Simulation summary

hexagonal AlAgO2 (#194), +1.2% shear strain between [11-20] and [1-100] by rMGGAC -> mean electron mass 0.53 electron masses
tetragonal ZnAlMn2 (#123) by SevenNet-0 (machine-learned potential) -> energy of formation -0.1 eV per atom
rhombohedral GaNiSi2O6 (#146), R3 order with 100% unlike pairs by DFT-PBEsol -> computed band gap 0.0 eV
CsRbO2 (C2), C2 order with 62% unlike pairs by DFT (LDA) -> energy of formation -1.5 eV per atom
tetragonal Cu3Pt4 (#139) by hybrid DFT (HSE06) -> density of states within about 0.2 eV of the Fermi level 0.527 states/eV per atom
monoclinic Ni3S (#12), at 5 GPa by PBEsol+DMFT -> largest lasting moment of a d shell in the paramagnet 0.168 μB, largest instantaneous moment of a d shell 1.023 μB, mass enhancement of the quasiparticles 1.667
orthorhombic Ni2VSi3 (#69) by DFT (r2SCAN) -> volume 13 Å³ per atom
Pd5CuP (P4/mmm) by DFT (LDA) -> density of states within about 0.2 eV of the Fermi level 0.495 states/eV per atom
monoclinic Tl2ScYTe4 (#10) by B3LYP -> computed band gap 1.3 eV
ScMnPb (P4/nmm) by DFT-PBEsol -> net moment 0.8 μB per atom
tetragonal CoRh5 (#123) by MS1 (remark: doubtful: it includes the strain energy of another functional's geometry) -> energy of formation 0.0 eV per atom
La2FeCdO6 (R-3) by PET-OMat-S (machine-learned potential) -> lowest optical phonon at the zone centre (negative if imaginary) 93.73 cm⁻¹